Calculated properties

Within QSGW with the vertex, orthorhombic MgF2 [Pbcn] is found to have an Eg (QSGW with vertex corrections) of 14.12 eV and a vertex-corrected QSGW direct band gap of 14.12 eV. In experiments on MgF2 (P42/mnm), the band gap is 12.0 eV and the optical gap is 11.8 eV (single crystal).